Simulation summary

gaseous Al(vinyl)3, name: trivinylaluminium
functional: r2SCAN-D4//ωB97X-D3(BJ)
remark: not checked against measurements
vertical ionization potential: 9.15 eV
adiabatic ionization potential: 8.53 eV
EA_ad: 0.50 eV
vertical electron detachment energy of the anion: 1.08 eV

RuCp2 adsorbed on α-cristobalite SiO2(101) with 4.9 Si-CH3 per nm², molecularly adsorbed at 0.61 per nm²
functional: RPBE-D3//r2SCAN+rVV10
remark: not checked against measurements
adsorption energy (negative if bound): -0.55 eV

the gas-phase dissociation La(SH)3 → La(SH)2 + SH
functional: B2GP-PLYP-D3(BJ)//ωB97X-D3(BJ)
remark: not checked against measurements
0 K bond dissociation energy: 4.00 eV

W (No. 229), (4 3 -1) surface plane, unreconstructed (110) vicinal
functional: LDA on rescaled PBEsol geometries
remark: not checked against measurements
surface energy per unit area: 3.9 J/m2

HfZrO4 (Pc), W on Hf's site next to a vacancy of Zr, an ordered alloy, in its lowest form at each charge
functional: HSE06 hybrid DFT
remark: an unsure charge correction; not checked against measurements
charge-state -4 relaxation volume, Fermi level pinned to the valence band edge: 7.9 Å3
V_rel (q = -4, E_F = CBM): 0.9 Å3

wurtzite AlN co-doped with Zn (8.33% of cation sites) and Hf (8.33% of cation sites), (0001) epitaxial film, 0% biaxial strain, alloy modeled by one Al40Zn4Hf4N48 SQS
functional: DFT (PBEsol)
remark: the same calculation in r2SCAN+rVV10 missed its lab check
ε_∞,⊥: 5.02
out-of-plane optical dielectric constant (parallel to c): 5.36

Cu (No. 225), pair of substitutional silver (replacing copper) and interstitial carbon atoms, 2.16 Å pair in a 108-site cell, 4 host atoms common to both first shells, C–Cu coordination number 5
functional: RPBE on rescaled r2SCAN geometries
remark: not checked against measurements
binding energy of the complex (positive if association is favoured): -0.398 eV

amorphous multicomponent oxide with In, Ga and Zn cations in a mole ratio of 3:1:2, In atom (bonded to 5 O; to 6 O without the defect; 3.63 Å from the defect) at interstitial H (charge -1; as a hydroxyl; nearest metals Zn at 2.2 Å, In at 2.4 Å, In at 2.6 Å, In at 2.7 Å and Ga at 3.0 Å)
functional: LAK on r2SCAN geometries
remark: such values missed their lab check, which had only other elements; a learned potential made the glass; metals trap two of the electrons, and in HSE06 such forms are almost never as stable as charge +1
¹¹⁵In quadrupolar coupling constant C_Q: -188 MHz

reaction Ru(dmbd)(CO)3* → Ru(dmbd)(CO)2* + CO* on Al-terminated RuAl(100), dmbd: 2,3-dimethylbutadiene
functional: optB88-vdW//rev-vdW-DF2
remark: this method puts whole depositions too far uphill
reaction energy with each species adsorbed separately: -1.02 eV

gas-phase EI fragmentation pathway Fe(CO)2(NO)2 + e⁻ → [Fe(CO)(NO)2]⁺ + CO + 2e⁻
functional: B2GP-PLYP-D3(BJ)//ωB97X-D3(BJ)
remark: not checked against measurements
E_th (thermochemical, 0 K): 8.56 eV

amorphous multicomponent oxide with In, Ga and Zn cations in a mole ratio of 1:1:4, O atom (bonded to 4 Zn at 1.95 to 2.05 Å), pristine, quenched model 3
functional: r2SCAN meta-GGA
remark: such values missed their lab check; a learned potential made the glass
¹⁷O quadrupole coupling constant (C_Q): -2.00 MHz
electric-field-gradient (EFG) asymmetry η: 0.74

β-phase ZrF4(-111), reaction Zr* + F* + Si(CH3)3(OCH3)(g) → Zr(OCH3)* + SiF(CH3)3(g) at a top Zr atom (originally bonded to 6 F), A = 1.80 nm² per surface cell
functional: ωB97M-V//r2SCAN+rVV10
remark: not checked against measurements
ligand uptake energy (negative = exothermic): -0.43 eV

a-Si3N4 with 4.3 NH2/nm² and 4.3 NH/nm², RuO4 adsorbed on a full inhibitor layer of butylamine (bound by BuNH2 → C4H11N*; 1.7 per nm²), 1.16 nm² surface unit cell, gas-phase pressure of 10 Pa
functional: transition-state theory on optB88-vdW//r2SCAN+rVV10
remark: not checked against measurements; one patch of a glass that a learned potential made; the adsorbed precursor is ionized, so this holds only at about one per cell; the slab has a lower form; with estimated vibrations
log10(equilibrium coverage) of the molecularly adsorbed species at 250 °C, as a fraction of sites and with reactions neglected: -0.1

a free-standing (010) film of 6 cation layers cut from antipolar orthorhombic (Pbca) ZrO2, indexed on a 10.1 × 5.3 × 5.1 Å cell, with 2 × (O replaced by NH) on each face per 51 Å² cell
functional: r2SCAN on r2SCAN+rVV10 geometries
remark: not checked against measurements; sensitive to the arrangement of H
magnitude of the vacuum-level offset between the two faces: 0.00 eV

a 5-atom Al cluster on Ag(111), lowest form found, unreacted with the surface
functional: DFT (PBEsol)
remark: the same calculation in r2SCAN+rVV10 missed its lab check
binding energy per atom relative to isolated adatoms (positive = bound): 0.60 eV
ΔE for detaching one adatom to infinite separation on the surface: 1.00 eV
energy per atom relative to the bulk metal: 0.31 eV
cohesive energy per atom of the adsorbed cluster, including its bonding to the surface, vs. free atoms (positive = bound): 3.50 eV
E_frag (3 + 2 atoms, fragments adsorbed): 1.30 eV

amorphous multicomponent oxide with In, Ga and Zn cations in a mole ratio of 1:1:2, O atom (bonded to 1 In, 1 Ga and 2 Zn; to 1 In, 1 Ga and 1 Zn without the defect; 3.54 Å from the defect) at an O vacancy holding one H (charge -1; as H on metal; the missing O was bonded to 2 In and 2 Zn; nearest metals Zn at 1.6 Å, In at 1.9 Å, Zn at 2.3 Å, In at 2.8 Å and Zn at 3.5 Å)
functional: HSE06 on r2SCAN geometries
remark: such values missed their lab check; a learned potential made the glass; metals trap two of the electrons, and in HSE06 such forms are almost never as stable as charge +1
¹⁷O quadrupole coupling constant (C_Q): -1.19 MHz

(111) surface of iridium with 25% of its fcc hollows occupied by oxygen in a 2×2 superstructure, reacted H2O2 (split into 2 × OH (on Ir)), surface concentration Γ = 0.98 nm⁻²
functional: r2SCAN on r2SCAN+rVV10 geometries
remark: other products may be lower
work function with the adsorbate present: 5.67 eV

SiO2 on strained Si0.5Ge0.5(001), lattice-matched in-plane to Si, Si dangling bond (backed by two Si and one Ge, a model of the Pb1 centre) near the interface, 1.0 Å into the Si0.5Ge0.5 from interface 1, total charge +1, reaction: Si-H → bare Si + H in a nearby bond
functional: HISS
remark: one path at one site in one model; the same calculation in HSE06 missed its lab check
E_a,rev: 0.73 eV

gas-phase DEA reaction MoH2Cl + e⁻ → MoH2 + Cl⁻
functional: B2GP-PLYP-D3(BJ)//ωB97X-D3(BJ)
remark: not checked against measurements
E_th (thermochemical, 0 K): 0.47 eV

Gd_Hf at the 180° domain wall on (100) in polar orthorhombic HfO2 (space group Pca2_1), defect at (0, 0, 0) of the nonpolar prototype cell, charge state -1, one per 51 Å² of a wall that preserves the tetragonal pattern and polar-layer registry
functional: r2SCAN+rVV10
minimum bond length at Gd in the minimum-energy configuration at the domain wall: 2.18 Å
Bader charge on Gd at the lowest-energy domain-wall site: 2.21 e
distance from Gd to its nearest bonded neighbour in the preferred domain: 2.16 Å
Bader charge of Gd in its preferred domain: 2.20 e

zinc-blende GaP, interstitial fluorine, in the lowest-lying minimum on its diffusion path
functional: DFT (PBEsol)
remark: not checked against measurements
charge-state -1 relaxation volume, Fermi level pinned to the valence band edge: 6.3 Å3
V_rel (q = -1, E_F = CBM): 9.7 Å3

wurtzite ZnO co-doped with Li (25% of cation sites) and Ga (25% of cation sites), zero stress, one Zn24Li12Ga12O48 special quasirandom structure (SQS)
functional: r2SCAN meta-GGA
remark: not checked against measurements
ε_11^S (static, ⊥ c): 8.85
clamped static relative permittivity along the c axis: 9.39

P42/nmc HfO2 containing 12.5 cation% V and compensating cation vacancies on 3.12% of the cation sites, zero stress, one Hf27V4O64 special quasirandom structure (SQS)
functional: HSE06 on r2SCAN+rVV10 geometries
remark: not checked against measurements; the tetragonal cell is distorted, and is tetragonal only on average
computed energy band gap (counting any defect levels): 3.4 eV

α-PbO2-structured TiO2 with 1 Ba_Ti and 2 Ta_Ti substitutions in 8 formula units, most stable of the configurations tested, unstressed
functional: DFT-LDA
remark: the same calculation in r2SCAN+rVV10 missed its lab check; the rutile cell is probably only metastable; the rutile cell is partly reconstructed; the α-PbO2-type cell is partly reconstructed; these methods wrongly put other TiO2 phases below rutile; the α-PbO2-type cell's phonons weren't tested
relative energy (rutile = 0): -130.9 meV per formula unit

gas-phase ion-pair formation e⁻ + EtCOMe → CH3C(O)CH2⁺ (rearranged) + CH3⁻ + e⁻, parent molecule: 2-butanone
functional: ωB97M-V//ωB97X-D3(BJ)
remark: not checked against measurements
E_th (thermochemical, 0 K): 10.26 eV

BH2OC(CH3)(CHC(CH3)(O)) on the (321) surface of molybdenum
functional: rev-vdW-DF2
remark: this method missed its lab check on binding energies
Gibbs adsorption energy within the harmonic approximation at 200 °C and 10 Pa: -2.21 eV
Gibbs adsorption energy within the harmonic approximation at 300 °C and 10 Pa: -1.90 eV
Gibbs adsorption energy within the harmonic approximation at 400 °C and 10 Pa: -1.60 eV

the gas-phase ligand exchange MoOF4 + SiH3N(CH3)2 → MoO(N(CH3)2)F3 + SiH3F
functional: CCSD(T)//ωB97X-D3(BJ)
remark: not checked against measurements
ΔH_r(T = 298 K): -91.9 kJ mol⁻¹

Ga2O3 with an amorphous structure, O atom (bonded to 3 Ga; 2.79 Å from the defect) at interstitial H (charge +1; as a hydroxyl; nearest metals Ga at 2.4 Å, Ga at 2.5 Å, Ga at 3.0 Å, Ga at 3.3 Å and Ga at 3.4 Å)
functional: HSE06 on r2SCAN geometries
remark: such values missed their lab check; a learned potential made the glass
¹⁷O quadrupole coupling constant (C_Q): 4.18 MHz

heavily nitrogen-doped silicon (Fd-3m, 3.12% of sites substituted, 1.5×10²¹ cm⁻³), regular array of uncharged dopant atoms, r2SCAN-optimized cell of the undoped host, site point group 3m, spin-orbit effects omitted
functional: TASK on r2SCAN geometries
remark: not checked against measurements; another form is close in energy, and other methods may prefer it; other states lie between the host-like edges
computed change in E_g with doping (host-like valence edge to host-like conduction edge): 0.050 eV

H-passivated Si(100)-2×1 with each dimer atom bonded to one H, reaction Mo(NMe2)4 → Mo(NMe2)3* + NMe2* (opening one of the surface's Si-Si bonds; Mo(NMe2)4 = tetrakis(dimethylamido)molybdenum), slab cell with a surface area of 1.18 nm²
functional: r2SCAN+rVV10
remark: this method missed its lab check on barriers; a higher saddle may lie on the way; a structure isn't fully relaxed; an unconfirmed saddle
ΔE_TS (vs. separated reactants): 0.30 eV

ZrO2 with the monoclinic P21/c structure, Al acceptors on 6.25% of the cation sublattice, O-site vacancies (1.56%) providing charge compensation, Zr30Al2O63 SQS supercell, one configuration, matched to the polar phase's (001) plane at -1% biaxial strain, own lowest-energy orientation
functional: r2SCAN+rVV10
remark: not checked against measurements
shortest axis of the pseudocubic unit cell: 4.993 Å
intermediate pseudocubic lattice parameter: 5.204 Å
largest of the three pseudocubic cell lengths: 5.321 Å

Si dangling bond (backed by two Si and one O) near the interface of SiO2 on Si(001) under 1.5% biaxial tension, 0.7 Å into the Si from interface 2, total charge 0, reaction: Si• + H2 → Si-H + H
functional: HSE06 + transition-state theory with a kT/h prefactor
remark: one path at one site in one model; the released atom ends up bonded, not free; this method missed its lab check
log10(k_f/s⁻¹) with zero-point energy correction at 125 °C: 8.0
log10(k_f/s⁻¹) with zero-point energy correction at 400 °C: 10.2